1L-MgCl2/1L-SnS2 by r2SCAN+rVV10 with HSE06 band edges → CBO (MgCl2 relative to SnS2) 3.17 eV
1L-SnSe2/1L-ZrNCl by r2SCAN+rVV10 with HSE06 band edges → CBO (SnSe2 relative to ZrNCl) -0.529 eV
1L-phosphorene/1L-HfS3 by r2SCAN+rVV10 with HSE06 band edges → CBO (phosphorene relative to HfS3) 0.813 eV
1L-MgBr2/1L-phosphorene by r2SCAN+rVV10 with HSE06 band edges → CBO (MgBr2 relative to phosphorene) 1.67 eV